At the PBE0 level, half-Heusler CoSbTi (+2.4% biaxial strain in the (001) plane) shows a theoretical band gap of 2.00 eV. According to DFT-HSE06, ordered Al₀.₇₅In₀.₂₅N (space group P4̄3m, No. 215) has a theoretical band gap of 3.76 eV. According to DFT-HSE06, AgK₂O₄Sb (space group I4̄, No. 82) has a theoretical band gap of 2.51 eV. According to revTPSS, Ca2AlTaO6 (space group Fm-3m) has a theoretical band gap of 3.63 eV. At the DFT-HSE06 level, GaOPS₃ (space group P1, No. 1) (-2.4% uniaxial strain along [001]) shows a theoretical band gap of 4.10 eV. At the HSE12 level, Cd₃MgSe₂Te₂ (space group Amm2, No. 38) shows a theoretical band gap of 1.93 eV. At the DFT-HSE06 level, TiSnO4 (space group I41md) shows a theoretical band gap of 3.48 eV. Measurements on O2Sn (rutile, P42/mnm) find a band gap of 3.7 eV. At the DFT-HSE06 level, anatase-type O₂Sn shows a theoretical band gap of 3.34 eV. According to DFT-HSE06, Tl3TaTe4 (space group I-43m) has a theoretical band gap of 2.08 eV. According to HSE12s, AuCuI₄RbTl (space group C2, No. 5) (-1% uniaxial strain along [100]) (remark: doubtful: the k-points may have missed a band edge, or a crossing of bands) has a theoretical band gap of 3.85 eV. According to r2SCAN+SOC, AsGaIn₂Sb₂ (space group I4̄m2, No. 119) has a theoretical band gap of 0.00 eV. According to DFT-HSE06, ScGeSbSe4 (space group R3m) has a theoretical band gap of 0.46 eV. At the r2SCANh level, GaAuO3 (space group Cmmm) shows a theoretical band gap of 2.29 eV. At the DFT-r2SCAN level, LiAlS2 (space group R-3m) shows a theoretical band gap of 2.43 eV. At the DFT (LDA) level, Cd₂MgS₃ (space group P3̄m1, No. 164) (+4.5% biaxial strain in the (0001) plane, other dimensions held) shows a theoretical band gap of 0.62 eV. According to DFT-HSE06, Ga₃Si₂Sr₃Zn (space group P6̄2m, No. 189) has a theoretical band gap of 0.00 eV.